First-principles data

PBEsol run on vacancy-ordered double perovskite Rb2ZrCl6 (space group Fm-3m), (111) surface, 17.5 Å film finished: surface energy σ = 0.1 J/m²
MACE-MPA-0 (machine-learned potential) run on BaIrNiZn (space group R3m), (11-20) surface, 8.5 Å film finished: surface energy σ = 1.0 J/m²
LDA run on Zr2AlSi2 (space group Immm), (100) facet, 3.9 Å film (remark: doubtful: it includes the strain energy of another functional's geometry) finished: surface energy σ = 2.0 J/m²
MEAM (force field) run on Pt5Ni (space group P-62m), (10-10) surface, 16.3 Å film finished: surface energy σ = 2.2 J/m²
PBEsol run on In3Ga2As4Sb (space group R3m), (11-20) facet, 6.4 Å film finished: surface energy σ = 0.5 J/m²
HSE12s run on Au6Ag5Cu (space group Immm), (001) surface, 18.2 Å film (remark: doubtful: it includes the strain energy of another functional's geometry) finished: surface energy σ = 0.9 J/m²
MACE-MPA-0 (machine-learned potential) run on In3PSb2 (space group Cm), (010) surface, 20.1 Å film finished: surface energy σ = 0.4 J/m²
WC run on PtGaGe (space group F-43m), (110) facet, 10.5 Å film (remark: doubtful: it includes the strain energy of another functional's geometry) finished: surface energy σ = 1.1 J/m²